First-principles data

Formula	Space group	System	Functional	Work function [eV]
Ir₂Rh(001) surface	I4₁/amd, No. 141	11.4 Å film	optB88-vdW	5.51